Computed values

Formula & Space group & Method & Result \\
\hline
RbSc2Cl6 & C2/m & r²SCAN & density 2.35 g/cm³; energy above competing phases 5 meV/atom; cohesive energy 4.21 eV/atom \\
PdNi2Zr2 & #127 & r²SCAN & density 8.49 g/cm³; energy above competing phases -4 meV/atom; cohesive energy 5.52 eV/atom; states at Fermi level 0.63 per eV per atom \\
CdIn2F4 & I4/mmm & r²SCAN+rVV10 & density 6.13 g/cm³; energy above competing phases -1 meV/atom; cohesive energy 3.62 eV/atom \\
RbZr4S8 & R-3m & r²SCAN & density 3.05 g/cm³; energy above competing phases -25 meV/atom; cohesive energy 5.47 eV/atom; states at Fermi level 0.38 per eV per atom \\
Zn6La2Ge3 & #189 & r²SCAN & density 6.99 g/cm³; energy above competing phases -18 meV/atom; cohesive energy 3.09 eV/atom; states at Fermi level 0.10 per eV per atom \\
BiSr2RbO5 & #71 & r²SCAN & density 5.88 g/cm³; energy above competing phases -25 meV/atom; cohesive energy 4.41 eV/atom \\
ordered ZnTe0.2Se0.8 & #119 & r²SCAN & density 5.37 g/cm³; energy above competing phases 15 meV/atom; cohesive energy 2.75 eV/atom \\
AgDyO2 & #166 & r²SCAN & density 7.62 g/cm³; energy above competing phases 1 meV/atom \\
Sc4Pd2In5 & P2/m & r²SCAN & density 6.84 g/cm³; energy above competing phases 34 meV/atom; cohesive energy 3.96 eV/atom; states at Fermi level 0.58 per eV per atom \\
In4CdCu & #124 & r²SCAN & density 7.92 g/cm³; cohesive energy 2.43 eV/atom; states at Fermi level 0.38 per eV per atom \\
PdSiS3 & #12 & r²SCAN+rVV10 & density 3.70 g/cm³; energy above competing phases 16 meV/atom; cohesive energy 4.32 eV/atom \\
Co3Sc2Si5 & #15 & r²SCAN & density 5.00 g/cm³; energy above competing phases -3 meV/atom; states at Fermi level 0.34 per eV per atom \\